Calculated properties

[DFT (r2SCAN)] Ta5W4Ru (space group P4/mmm, #123): density of electronic states at ε_F = 0.47 per eV per atom
[DFT (r2SCAN)] Pd3Bi2P (space group Cmcm, #63): density of electronic states at ε_F = 0.54 per eV per atom
[DFT (r2SCAN)] Fe2Co5Ir (space group I4/mmm, #139): density of electronic states at ε_F = 0.64 per eV per atom
[DFT (r2SCAN)] YbNi4P2 (space group P42/mnm, #136): density of electronic states at ε_F = 0.82 per eV per atom
[DFT (r2SCAN)] Y4CuIn3 (space group P4/mmm): density of electronic states at ε_F = 0.60 per eV per atom
[DFT (r2SCAN)] EuRuOsP2 (space group I-4m2, #119): density of electronic states at ε_F = 0.45 per eV per atom
[DFT (r2SCAN)] Sr3Pd8Bi (space group R3m, #160): density of electronic states at ε_F = 0.61 per eV per atom
[DFT (r2SCAN)] SrMg9Al2 (space group I41/amd): density of electronic states at ε_F = 0.48 per eV per atom
[DFT (r2SCAN)] HfRhPtIn (space group F-43m, #216): density of electronic states at ε_F = 0.51 per eV per atom
[DFT (r2SCAN)] AcNiSi3 (space group I4mm, #107): density of electronic states at ε_F = 0.22 per eV per atom
[DFT (r2SCAN)] Ta2V4Si3C3 (space group C2/c, #15): density of electronic states at ε_F = 0.54 per eV per atom
[DFT (r2SCAN)] ScCrNi4 (space group F-43m, #216): density of electronic states at ε_F = 0.78 per eV per atom